DFT results

- GaIn3PAs3 (Cm, No. 8), +1% biaxial strain in the (001) plane: SevenNet-0 (machine-learned potential) elastic strain energy 1.302 meV atom⁻¹, mean biaxial stress (tension positive) 0.754 GPa
- Pt3CoGeSi3 (Pm, No. 6), -0.8% biaxial strain in the (010) plane: MACE-MPA-0 (machine-learned potential) elastic strain energy 1.323 meV atom⁻¹, mean biaxial stress (tension positive) -1.783 GPa
- CuUP2 (I4/mmm, No. 139), +4.5% biaxial strain in the (001) plane, other dimensions held: PET-OMat-S (machine-learned potential) elastic strain energy 51.65 meV atom⁻¹, mean biaxial stress (tension positive) 10.03 GPa
- Zn4Hg4SeSTe6 (P1, No. 1), +3.6% biaxial strain in the (001) plane, other dimensions held: PET-OMat-S (machine-learned potential) elastic strain energy 21.24 meV atom⁻¹, mean biaxial stress (tension positive) 2.816 GPa
- SnZrS2Se2 (Cm, No. 8), +3% biaxial strain in the (010) plane: PET-MAD-S 1.6 (machine-learned potential) elastic strain energy 11.47 meV atom⁻¹, mean biaxial stress (tension positive) 2.334 GPa
- Pt8Ti (I4/mmm, No. 139), +0.5% uniaxial strain along [001]: PET-OMat-S (machine-learned potential) elastic strain energy 0.164 meV atom⁻¹, uniaxial stress (tension positive) 0.666 GPa
- RuO4 (ruthenium(VIII) oxide) (C2/c, No. 15), +1% biaxial strain in the (001) plane: rev-vdW-DF2 elastic strain energy -0.101 meV atom⁻¹, mean biaxial stress (tension positive) 0.243 GPa
- SiCl3 (R-3, No. 148), +2.25% shear strain between [1-100] and [11-20]: HSE06+D3 elastic strain energy 0.157 meV atom⁻¹, shearing stress (τ) 0.076 GPa
- PbZrMg2O6 (R3, No. 146), +3% biaxial strain in the (0001) plane: SCAN elastic strain energy 20.14 meV atom⁻¹, mean biaxial stress (tension positive) 9.119 GPa
- TlGaSSe (P63mc), +1.2% uniaxial strain along [11-20]: r2SCAN+D3(BJ) elastic strain energy 0.685 meV atom⁻¹, uniaxial stress (tension positive) 0.807 GPa
- PtRbCsH4 (I-4m2, No. 119), -1% uniaxial strain along [100]: PET-OMAD-S (machine-learned potential) elastic strain energy 0.076 meV atom⁻¹, uniaxial stress (tension positive) -0.119 GPa
- PdCaPO6 (P312, No. 149), -3.6% biaxial strain in the (0001) plane, other dimensions held: r2SCAN+rVV10 elastic strain energy 45.54 meV atom⁻¹, mean biaxial stress (tension positive) -18.69 GPa
- WTaN2 (P-6m2, No. 187), -3.6% biaxial strain in the (0001) plane: PET-OMat-S (machine-learned potential) elastic strain energy 53.11 meV atom⁻¹, mean biaxial stress (tension positive) -22.98 GPa
- TiVO4 (Pmc21), +1.5% biaxial strain in the (001) plane, other dimensions held: SevenNet-0 (machine-learned potential) elastic strain energy 4.277 meV atom⁻¹, mean biaxial stress (tension positive) 2.725 GPa
- NpSi2 (neptunium disilicide) (C2/c, No. 15), +1% biaxial strain in the (010) plane: PET-OMat-S (machine-learned potential) elastic strain energy 2.649 meV atom⁻¹, mean biaxial stress (tension positive) 2.233 GPa
- L12 Pt3Fe, +0.8% uniaxial strain along [111]: MEAM (force field) (remark: not the ground state) elastic strain energy 0.680 meV atom⁻¹, uniaxial stress (tension positive) 1.913 GPa
- Sc6AsN5 (P31m, No. 157), -0.5% biaxial strain in the (0001) plane: SOGGA elastic strain energy 0.162 meV atom⁻¹, mean biaxial stress (tension positive) -0.371 GPa
- Cd7STe6 (R3m), -0.5% biaxial strain in the (0001) plane: GGA-PBEsol elastic strain energy 0.493 meV atom⁻¹, mean biaxial stress (tension positive) -0.373 GPa
- B8 barium monoxide, -3% biaxial strain in the (10-10) plane: r2SCAN+D4 elastic strain energy 16.72 meV atom⁻¹, mean biaxial stress (tension positive) -4.305 GPa
- InN (P42/mnm), -1.5% biaxial strain in the (001) plane, other dimensions held: PET-OMat-S (machine-learned potential) elastic strain energy 5.770 meV atom⁻¹, mean biaxial stress (tension positive) -3.753 GPa
- Hg4Cd2S3Se3 (P3m1, No. 156), +3.6% biaxial strain in the (0001) plane: r²SCAN elastic strain energy 18.51 meV atom⁻¹, mean biaxial stress (tension positive) 2.960 GPa
- double perovskite TaLa2NaO6, +2.4% biaxial strain in the (100) plane: GGA-PBEsol elastic strain energy 9.115 meV atom⁻¹, mean biaxial stress (tension positive) 4.568 GPa
- Bi4Cu2Mg2Ba3 (P-3m1, No. 164), -1% biaxial strain in the (0001) plane: vdW-DF2 elastic strain energy 1.765 meV atom⁻¹, mean biaxial stress (tension positive) -0.750 GPa
- Ag6GeSO8 (I41/amd), +0.5% biaxial strain in the (001) plane: GGA-PBEsol elastic strain energy 0.101 meV atom⁻¹, mean biaxial stress (tension positive) 0.429 GPa
- Zn3LiKO4 (Cm, No. 8), +1.5% biaxial strain in the (001) plane: PET-MAD-S 1.6 (machine-learned potential) elastic strain energy 2.221 meV atom⁻¹, mean biaxial stress (tension positive) 1.904 GPa
- MgHgS2 (Cm), +1% biaxial strain in the (001) plane: r²SCAN elastic strain energy 0.943 meV atom⁻¹, mean biaxial stress (tension positive) 0.640 GPa
- ordered InP0.4Sb0.6 (Immm, No. 71), +3.38% shear strain between [100] and [001]: PET-MAD-S 1.6 (machine-learned potential) elastic strain energy 3.421 meV atom⁻¹, shearing stress (τ) 1.299 GPa
- CS2 (Pa-3), +0.8% biaxial strain in the (001) plane: SevenNet-l3i5+D3(BJ) (machine-learned potential) elastic strain energy 0.036 meV atom⁻¹, mean biaxial stress (tension positive) 0.028 GPa
- InBPSb (P3m1, No. 156), -2.4% uniaxial strain along [1-100]: GGA-PBEsol elastic strain energy 5.079 meV atom⁻¹, uniaxial stress (tension positive) -3.059 GPa
- AlFeOsTi (F-43m, No. 216), +3.6% biaxial strain in the (001) plane, other dimensions held: MACE-MPA-0 (machine-learned potential) elastic strain energy 49.69 meV atom⁻¹, mean biaxial stress (tension positive) 14.44 GPa
- Cr5Ir (P4/mmm), +3% biaxial strain in the (001) plane, other dimensions held: MACE-MPA-0 (machine-learned potential) elastic strain energy 29.98 meV atom⁻¹, mean biaxial stress (tension positive) 12.18 GPa
- Pt3SnSe8 (C2/m, No. 12), +2.25% shear strain between [010] and [100]: r2SCAN+D3(BJ) elastic strain energy 0.462 meV atom⁻¹, shearing stress (τ) 0.288 GPa